{"compound": "MoSTe", "space_group": "R3m, rhombohedral", "system": "biaxially strained by +1.5% in the (0001) plane", "method": "DFT (r2SCAN)", "computed smallest direct gap [eV]": 1.389}